Simulation summary

At the r²SCAN level, cubic Ba₂BiTaO₆ (Fm3̄m, cubic) (+3% uniaxial strain along [111], other dimensions held) shows a hole mass (harmonic mean over directions) of 0.370 m_e, an energy relative to the unstrained cell of 8.050 meV/atom and a uniaxial stress, positive in tension of 5.080 GPa.
According to r²SCAN, ordered GeS₀.₅Se₀.₂₅Te₀.₂₅ (Pm, monoclinic) has a hole mass (harmonic mean over directions) of 0.290 m_e.